Calculated properties

- InP (indium phosphide), nitrogen–hydrogen complex (N_P–H_i), charge +1, atom: P with 4 In at 2.49 to 2.60 Å, 3.8 Å from the defect: HSE06 ΔSCF on r2SCAN geometries (remark: such values missed their lab check, which had only other elements; one k-point can split like atoms by about 0.3 eV) core-level P 2p binding-energy shift (relative to the perfect crystal) 0.43 eV